Simulation summary

SrO2 [Immm], -2% [100] uniaxial strain
functional: DD-r2SCANH
computed smallest direct gap: 6.047 eV

Cs2NiF5 [P4/mmm]
functional: r2SCAN+rVV10
computed band gap: 1.48 eV

SrPdPt2O6 [Cmmm]
functional: r2SCAN
longest distance from Pd to its first shell of neighbours: 2.026 Å

CsPbBiI6 [P312]
functional: r2SCAN
mean electronic relative permittivity: 3.953
long-wavelength refractive index (mean over directions): 1.988
birefringence (extraordinary less ordinary index): -0.269

Ga4PAsSb2 [R3m]
functional: PBEsol
energy of formation: -0.18 eV/atom

HgZn2Sn2Te5 [Imm2]
functional: r2SCAN+SOC
remark: doubtful
density of states within about 0.2 eV of the Fermi level: 0.258 states/eV per atom

elpasolite Rb2KGaF6 [Fm-3m]
functional: BLYP
computed band gap: 6.05 eV

SrCaMg2 [C2/m]
functional: SevenNet-0 (machine-learned potential)
highest zone-centre vibration of the computed cell: 156.0 cm⁻¹